## Ti3S4 [P6_3/m, No. 176]
r²SCAN results
Ti 3d electron count per atom (filled states): 2.9
occupied Ti 3d band center relative to the Fermi level: -2.83 eV
S 3p electron count per atom (filled states): 4.6
occupied S 3p band center relative to the Fermi level: -4.44 eV

## CaCu3Ga4 [P4/mmm, No. 123]
r²SCAN results
absorptive part of the interband relative permittivity at 0.5 eV: 72
absorptive part of the interband relative permittivity at 0.75 eV: 53
absorptive part of the interband relative permittivity at 1 eV: 44
absorptive part of the interband relative permittivity at 1.25 eV: 27
absorptive part of the interband relative permittivity at 1.5 eV: 19
absorptive part of the interband relative permittivity at 2 eV: 16